Simulation summary

r2SCAN+rVV10 predicts that the reaction Si-O + NH3 → Si-NH2 + H-O of one molecule with one Si-O bond in low-k organosilicate glass (SiCOH) with a 2:3 CH3:Si ratio (Si27C18O45H54 supercell) (at one 1.63 Å bond picked for a low product, with the attacked Si bonded to 3 O and 1 C, and the leaving O to 2 Si at an angle of 138° to the bond, with the molecule beside it, before it reacts) (remark: the glass is a bond-switching model) has a distance from the attacked Si to the leaving O of 1.70 Å, a distance from the attacked Si to the molecule's N of 2.13 Å, a distance from the molecule's N to the transferred H of 1.02 Å and a distance from the leaving O to the transferred H of 2.55 Å.